When monoclinic AgAsBr4 in #12 is calculated with vdW-DF-cx (remark: without LO-TO splitting), the ω_max(Γ) is 222 cm^-1.
We ran PBE on rhombohedral AgYO2 in #166 (on the lattice of KYO2) (remark: without LO-TO splitting) and found that its ω_max(Γ) is 423 cm^-1.